Crystal & Case & Functional & Remark & Mean length of the Mg atom's bonds to the host (in the top atomic layer (a site that bears an adatom)) [Å] \\
\hline
H-covered GaN(0001)-(2×2) surface with N adatoms & neutral Mg atom on Ga's site, 1.05 nm² surface cell & r2SCAN+rVV10 & the dopant has lost some of that site's bonds; the polar slab has an unscreened field & 2.02 \\